Calculated properties

When the band of the antisymmetric O-H stretch of hydrogen-bonded OH2 bonded to La (one mode per cell) at the reacting site before the step La-O-H* + HfCl4 → La-O-HfCl3* + HCl (earlier: LaCp3 binds at O-H and loses Cp as CpH, then H2O replaces the grafted group's Cp with OH, releasing CpH (twice)) on OH-terminated α-cristobalite SiO2(101) with 4.9 single Si-OH groups per nm² (1.6 nm² supercell) is calculated with r²SCAN+rVV10 (remark: such values missed their lab check in r2SCAN+rVV10; other bonds also changed, which the equation doesn't show; rough for a hydrogen-bonded group), the anharmonic wavenumber (Morse estimate) is 3478 cm-1.